Simulation summary

According to r²SCAN ΔSCF on r²SCAN+rVV10 geometries, a surface Ru atom (bonded to 6 Al and 4 Ru, and to O of the adsorbate; 0.1 Å above the adsorbate-free surface's top heavy atom) beside intact adsorbed H2O on bare, unpassivated (110) RuAl (at a coverage of 1.00/nm²) (remark: its lab check passed, but had no case like this; its calibration, in a metal, may not carry over) has a core-level Ru 3d5/2 binding energy (from the Fermi level, calibrated to one measured line) of 278.78 eV. According to r²SCAN ΔSCF on r²SCAN+rVV10 geometries, a Ru atom (in C14H17Ru; bonded to 10 C) of the adsorbed product of the step Ru(EtCp)2 → C14H17Ru* + H* (Ru(EtCp)2 dissociates at a C-H bond of an ethyl's CH3) on Ru(0001)-(2×2) with 0.25 ML of O in hcp sites (at a coverage of 0.99/nm²) (remark: its lab check passed, but had no case like this; the product may have lower forms; less sure for a transition metal in a compound) has a core-level Ru 3d5/2 binding energy (from the Fermi level, calibrated to one measured line) of 280.15 eV, a core-level Ru 3d5/2 binding-energy shift (relative to the substrate's own line) of 0.16 eV, an initial-state part of the Ru 3d5/2 shift (relative to the substrate's own line) of -1.31 eV and a final-state (screening) part of the Ru 3d5/2 shift (relative to the substrate's own line) of 1.47 eV.